DFT results

## Co(CH2CHCH2)* + H* -> Co* + CH3CHCH2* on CoSi2(110) (Co/Si termination)
r²SCAN+rVV10//rev-vdW-DF2 results
remark: the same calculation in rev-vdW-DF2 missed its lab check; the saddle is only one stage's, and another may be higher; DFT didn't follow the whole path
activation energy relative to the separately adsorbed reactants: 0.58 eV